Within SOGGA11, Hf2TiSe6 (C2/m) (remark: doubtful: the gap is so narrow that the bands may be crossed or inverted) is found to have a calculated band-gap energy of 0.1 eV.
Within r2SCAN, InLa2CaO (#123) is found to have a density of states within about 0.4 eV of the Fermi energy of 0.541 states/eV per atom.
AuAg3C4N4S4 (#6) was studied in PBEsol, where its formation enthalpy equals 0.3 eV per atom.
As measured, unstrained ZrS (NaCl type, Fm-3m) has a band gap of 0 eV (a metal, no gap). ZrS (#129) (+1.6% biaxial strain in the (110) plane) was studied in HSE12s, where its calculated band-gap energy equals 0.0 eV.
Mo2S3Se (P3m1) was studied in SevenNet-0 (machine-learned potential) (remark: doubtful: it includes the strain energy of another functional's geometry), where its formation enthalpy equals -0.9 eV per atom.
In2ScLa5N2 (#139) was studied in r2SCAN (remark: without LO-TO splitting), where its ω_max(Γ) equals 400 1/cm.
V5TiSb2 (#115) was studied in PBEsol, where its K_0 equals 178 GPa.
AlGaB3N5 (#160) (-0.75% biaxial strain in the (0001) plane) was studied in PBEsol, where its mean atomic volume equals 8 Å³/atom.
CaKSb (#129) was studied in PBEsol on HSE06 bands with spin–orbit coupling, where its direction-averaged μ_e at 300 K equals 58.85 cm2/V·s, its ab-plane electron mobility μ_e at T = 300 K equals 60.98 cm2/V·s and its 300 K electron mobility along the crystallographic c-axis equals 54.61 cm2/V·s.
Within PBEsol, Sc2InAlGa2N6 (Pm) is found to have an ε(0) of 51.
CuSrO2 (#63) was studied in r2SCAN, where its longest O bond length in the first coordination shell equals 1.968 angstrom.
NiSrSi2 (#12) was studied in HSE06, where its mean atomic volume equals 19 Å³/atom.
Within v2-sregTM, ordered Cd0.25Mg0.75Te (#25) is found to have a CBM effective mass of 0.18 m_0.
ordered In0.6Al0.4As (#160) (at 2 GPa) was studied in SevenNet-l3i5+D3(BJ) (machine-learned potential), where its mean atomic volume equals 25 Å³/atom.
WVHfSi6 (#42) was studied in r2SCAN, where its electron-phonon resistivity at 300 K equals 24 μΩ·cm.
Within PET-OMat-S (machine-learned potential), LaSc3GaN5 (R3m) is found to have a minimum optical phonon frequency ω_min at the Γ point (imaginary modes negative) of 59.34 1/cm, a direction-averaged lattice contribution to the thermal conductivity at 300 K of 2.328 W/mK, an in-plane (⊥ c) lattice thermal conductivity at 300 K of 2.803 W/mK, a c-axis component of the lattice thermal conductivity tensor at 300 K of 1.379 W/mK and an isotopically pure lattice thermal conductivity κ_pure at 300 K, averaged over x, y and z of 2.329 W/mK.
Al4NP2Bi (#115) was studied in HSE06, where its minimum optical phonon frequency ω_min at the Γ point (imaginary modes negative) equals 50.37 1/cm.
Within r2SCAN, Nb2HfC3 (Immm) (on the lattice of Nb2TiC3) is found to have a calculated band-gap energy of 0.0 eV.
Ir5Al4Ge (P4/mmm) (+2% uniaxial strain along [110]) was studied in HISS, where its calculated band-gap energy equals 0.0 eV.
Al2In4AsSb5 (#156) (+2% biaxial strain in the (0001) plane) was studied in r2SCAN, where its E_strain equals 7.874 meV atom⁻¹ and its mean in-plane stress σ_∥ (positive = tensile) equals 1.904 GPa.
Within EAM (force field), Ni2Pt3Co3 (#69) is found to have a θ_D from elastic constants of 285.3 K.
SnPb2SSe2 (#44) was studied in r2SCAN, where its calculated minimum direct band gap equals 0.215 eV.
W2Ta3N5 (#187) was studied in HSE06, where its calculated band-gap energy equals 0.0 eV.
Within r2SCAN, SnRhSr (#129) (+2% uniaxial strain along [110]) is found to have a minimum optical phonon frequency ω_min at the Γ point (imaginary modes negative) of 74.79 1/cm.
Within MS1, CuRu4Nb3 (#139) (-3.6% biaxial strain in the (001) plane) (remark: doubtful) is found to have a density of states within about 0.2 eV of the Fermi energy of 0.327 states/eV per atom.
AgZrNb (#107) was studied in LDA, where its density of states within about 0.2 eV of the Fermi energy equals 0.850 states/eV per atom and its average Fermi velocity equals 3.701 10⁵ m/s.
Within PBEsol+D3(BJ), AgNa2Cl3 (#71) (+1% biaxial strain in the (001) plane) is found to have a mean atomic volume of 20 Å³/atom.
Within BEEF-vdW, Al2ScN3 (#119) (+1% uniaxial strain along [001]) is found to have a mean atomic volume of 12 Å³/atom.
In the lab, unstrained GeTe (R3m) shows an optical gap of 0.8 eV (crystalline, approximate absorption edge, probably Burstein-shifted above the true gap). Within HSE06, α-GeTe (#160) (-2.4% biaxial strain in the (10-10) plane) is found to have a calculated band-gap energy of 0.6 eV.
Within AM05, AlGa2BN4 (#160) is found to have a CBM effective mass of 0.41 m_0.
O (#136) was studied in rVV10 (remark: doubtful: two programs disagree under rVV10), where its mean atomic volume equals 17 Å³/atom.
BiTl2Ag3O6 (#12) was studied in mBEEF, where its mean atomic volume equals 17 Å³/atom.